Formula; Space group; Theory; Remark; Energy of mixing ΔE_mix (reference states: Ge₃Si₃N₈ and Hf₃Si₃N₈, both in space group Imm2) [meV atom⁻¹]
HfGe₂Si₃N₈; Cm; revTPSS; doubtful: it includes the strain energy of another functional's geometry; 69.37